Formula  Case  Functional  Remark  Result
bare (0001)-oriented ruthenium surface  surface Ru atom (bonded to 9 Ru, and to Ru of the adsorbate; level with the adsorbate-free surface's top heavy atom) beside intact adsorbed RuO4, adsorbed at a surface density of 0.99 × 10¹⁴ per cm²  PBEsol ΔSCF on r2SCAN+rVV10 geometries  its lab check passed, but had no case like this; partly dissociated, with a bond stretched by over 18%; at best metastable, as a reacted form is lower  core-level Ru 3d5/2 binding energy (from the Fermi level, calibrated to one measured line) 279.67 eV; core-level Ru 3d5/2 binding-energy shift (relative to the substrate's own line) -0.33 eV
RuAl(110) (clean surface)  surface Ru atom (bonded to 6 Al and 4 Ru, and to F of the adsorbate; level with the adsorbate-free surface's top heavy atom) beside reacted ClF3 (split into Cl (on Al and Ru), F (on Al and Ru) and 2 × F (on Al)), adsorbed at a surface density of 1.00 × 10¹⁴ per cm²  PBEsol ΔSCF on r2SCAN+rVV10 geometries  its lab check passed, but had no case like this; its calibration, in a metal, may not carry over; other products may be lower  core-level Ru 3d5/2 binding energy (from the Fermi level, calibrated to one measured line) 278.52 eV